DFT results

YCu₅Te (space group #123); DFT-r2SCAN; density of states within about 0.2 eV of the Fermi level 0.434 states/eV per atom
MoPt₂ (space group #71), under uniaxial strain of -3% in the [010] direction; optB88-vdW; density of states within about 0.2 eV of the Fermi level 0.644 states/eV per atom; mean Fermi velocity 4.938 10⁵ m/s; energy relative to the unstrained cell 10.55 meV/atom; uniaxial stress, positive in tension -7.282 GPa
Mo2RuNi (space group P4/mmm); BEEF-vdW; density of states within about 0.2 eV of the Fermi level 0.673 states/eV per atom; mean Fermi velocity 4.909 10⁵ m/s
Y2ZrN3 (space group P-3m1), at 12 GPa; DFT-HSE06; density of states within about 0.2 eV of the Fermi level 0.154 states/eV per atom